Compound  Theory  Remark  ΔrE for separately adsorbed species [eV]
the reaction Rh(CH2CHCH2)* → Rh(CH2CHCH)* + H* on Rh(111)  optB88-vdW//rev-vdW-DF2  this method puts whole depositions too far uphill  -0.09